{"compound": "InGaZnO4 in a low-density amorphous state at 5.53 g/cm³", "system": "Zn atom (bonded to 5 O; 3.59 Å from the defect) at interstitial H (charge -1; as a hydroxyl; nearest metals In at 2.5 Å, Ga at 2.5 Å, Ga at 2.6 Å, Zn at 2.6 Å and In at 3.1 Å)", "method": "HSE06 on r2SCAN geometries", "remark": "such values missed their lab check; a learned potential made the glass; metals trap two of the electrons, and in HSE06 such forms are almost never as stable as charge +1; includes a lasting rearrangement of the glass", "quadrupole coupling C_Q of ⁶⁷Zn [MHz]": -24.7}